α-cristobalite SiO2(101) surface with 4.9 single silanol groups per nm², C atom (in C12H34N4Zr; bonded to 3 H and N; C-N 1.46 Å; one of 3 alike) of reacted Zr(NEtMe)4 (turned into C12H34N4Zr (with H2 from the slab, on O)), coverage 0.61 per nm² by PBEsol ΔSCF on r2SCAN+rVV10 geometries (remark: not checked against measurements; other products may be lower) => core-level C 1s binding-energy shift (relative to C bonded to 3 H and N in gaseous Zr(NEtMe)4) 0.32 eV